According to r²SCAN+D3(BJ), BaCaRuAlO6 (F-43m) (remark: not the ground state; doubtful: the cell and its end members may not have kept one structure) has a ΔH_mix relative to Ba2RuAlO6 (Fm-3m) and Ca2RuAlO6 (Fm-3m) of 24.80 meV atom⁻¹. At the SCAN+rVV10 level, FeCoPt (P-6m2) (remark: doubtful: it includes the strain energy of another functional's geometry) shows a formation energy from the elements of -0.26 eV atom⁻¹. At the r²SCAN+rVV10 level, CaMnF6 (C2/m) (remark: doubtful) shows a hole conductivity effective mass (directional harmonic mean) of 5.824 m0. At the LAK level, Ti7Cu3Al4 (P4mm) shows an electronic density of states near the Fermi level (within about 0.4 eV) of 0.869 states/eV per atom. According to HSE06, a neutral F vacancy (5-fold site) in Cs2ZnF5 (P4/mmm) (32-site supercell) has an electronic density of states near the Fermi level (within about 0.4 eV) of 0.379 states/eV per atom. According to r2SCAN, a (010)-oriented slab of Ba3IrO6 (ca. 12 Å thick, in the ordered crystal's own setting) (remark: not the ground state) has a highest spin moment of any atom of 1.350 μ_B. At the r2SCAN level, a Fe-for-Ru substitution in SrRu2O6 (P-31m) (1 in every 6 substituted) shows a total magnetic moment per cell of 0.000 μ_B and a highest spin moment of any atom of 2.263 μ_B. According to DD-RSH-CAM, a Se-for-Br substitution in C2NH8Br (P21/m) (1 in every 4 substituted) has a calculated ε(lowest unoccupied) − ε(highest occupied) of 3.852 eV, a total magnetic moment per cell of 1 μ_B and a highest spin moment of any atom of 0.548 μ_B. According to HSE06, BiAlO3 (P4mm) has a calculated largest gap near E_F of 2.967 eV and a calculated ε(lowest unoccupied) − ε(highest occupied) of 2.967 eV. According to OFR2, a neutral Ga vacancy in MgPt2Ga (P63/mmc) (32-atom cell, chemical potentials of the pure elements) (remark: doubtful: it includes the strain energy of another functional's geometry) has an energy of formation of 2.63 eV. According to r2SCAN, CaMg2La (Fm-3m) has a lattice constant a of 7.955 angstrom. According to r2SCAN, the (100) surface of TaAl (I41/amd) (9.8 Å film) has a specific surface energy of 2.32 J/m². According to r2SCAN, Si substituting for P (site 4 of 8) in TlP5 (Pmc21) (1 in 20) has a substitutional energy of 1.24 eV. At the r2SCAN level, Ti2N2O (Cmc21) shows a V/N of 16.4 Å³ per atom. At the PBEsol level, a neutral P-on-Se antisite (site 1 of 2) in Y8PSe4S3 (R-3m) (32-site supercell) shows an electronic density of states near the Fermi level (within about 0.4 eV) of 0.379 states/eV per atom. At the r²SCAN+rVV10 level, Ti6Ir7Al16 (Fm-3m) (remark: doubtful) shows an electronic density of states near the Fermi level (within about 0.4 eV) of 0.499 states/eV per atom. At the r2SCAN level, a Ni-for-Co substitution (7-fold site) in Ta4Co5Sb5 (I-4) (1 in every 10 substituted) shows a lattice constant a of 9.269 angstrom, a unit cell dimension c of 5.916 angstrom, an average distance from the dopant site to its 7 nearest neighbors of 2.542 angstrom and a relative change in volume per atom of 0.232 %. At the HSE06 level, the ordered Ta0.2Nb0.8(001) surface (I4/m) (film thickness 4.9 Å) (remark: doubtful: it includes the strain energy of another functional's geometry) shows a specific surface energy of 2.39 J/m². According to HSE06, the TaW2Mo(010) surface (Imm2) (film thickness 11.2 Å) has an electron work function of 4.81 eV. At the r2SCAN level, the Ba2IrO4(100) surface (I4/mmm) (film thickness 4.0 Å) shows a specific surface energy of 0.86 J/m². At the HSE06 level, the RhAu3Cu4(100) surface (C2/m) (film thickness 10.0 Å) shows a calculated electronic band gap of 0.00 eV. At the PBEsol level, the Sr3Ga2O6(101) surface (I4/mmm) (film thickness 3.8 Å) shows an electron affinity χ of 3.25 eV. According to mBEEF, the TiNb2B2(101) surface (P4/mbm) (film thickness 11.5 Å) has an electronic density of states near the Fermi level (within about 0.2 eV) of 0.663 states/eV per atom. According to HSE06, the (111) surface of Sc6In2N (Fm-3m) (20.6 Å film) (remark: doubtful: it includes the strain energy of another functional's geometry) has a specific surface energy of 1.22 J/m². At the HSE06 level, Se substituting for O in HfZr3O (R-3m) (1 in 7) (remark: doubtful: it includes the strain energy of another functional's geometry) shows a substitutional energy of 3.79 eV. According to PBEsol+DMFT, the NiFe2Se4(110) surface (C2/m) (film thickness 9.9 Å) has a largest long-lived d-shell local moment in the paramagnetic state of 2.359 μ_B and a highest instantaneous on-site magnetic moment of the d electrons of 2.707 μ_B. According to DD-RSH-CAM, Ge3ZnO4 (Pm) has a calculated electronic band gap of 2.32 eV. At the HSE06 level, a Hg-for-In substitution in PdAu3In (C2/c) (1 in every 6 substituted) shows an electronic density of states near the Fermi level (within about 0.4 eV) of 0.236 states/eV per atom. According to PBEsol, MgSn2 (R32) has a lattice constant a of 5.685 angstrom and a unit cell dimension c of 15.81 angstrom. According to PET-OMat-S (machine-learned potential), Ni3InBi (P-6m2) (remark: without LO-TO splitting) has a top zone-centre optical mode of 238 cm⁻¹. According to r²SCAN+D3(BJ), Ru substituting for Nb in fergusonite LaNbO4 (C2/c) (1 in 4) has a substitutional energy of 7.83 eV. According to HISS, the (001) surface of NbCo (Pnma) (10.0 Å film) has a calculated electronic band gap of 0.00 eV.